Computed values

Ge3SiO8 (C2/m), -2.4% uniaxial strain along [001] by rigid-ion Morse (force field) => average volume per atom 9.0 Å3/atom
CaMn2PAs (P3m1), at 8 GPa by MACE-MPA-0 (machine-learned potential) (remark: doubtful: it relaxed to a cell whose proportions differ from the given one's by over 8%) => average volume per atom 16.4 Å3/atom
IrNiGeSi (Pmc2_1), +3.6% uniaxial strain along [001] by r²SCAN => average volume per atom 13.9 Å3/atom
titanium aluminum carbide 312 (Ti3AlC2) (P6_3/mmc) by PET-OMAD-S (machine-learned potential) => enthalpy of formation -0.84 eV atom⁻¹
CaHgI3 (R3c) by GGA-PBEsol => density ρ 5.418 g/cm3, average distance from each atom to its closest neighbor 3.136 Å, a 7.795 Å, cell length c 21.72 Å, avg. 1NN shell distance (I site) 3.136 Å
zirconium silicate (ZrSiO4) (P321), on the lattice of GeSiO4 by r²SCAN => calculated Eg 4.96 eV [measured: unstrained ZrSiO4 (body-centred tetragonal, I41/amd): band gap 6.5 eV (approximate)]
CuAu-ordered GaAlAs2 (P-4m2), -1.5% biaxial strain in the (001) plane, other dimensions held by PET-OMAD-S (machine-learned potential) => strain energy per atom 4.858 meV per atom, average in-plane stress (σxx + σyy)/2 (tensile > 0) -2.347 GPa
Bi2O2Se (I4/mmm), +3.6% biaxial strain in the (110) plane, other dimensions held by LDA => calculated minimum direct band gap 0.984 eV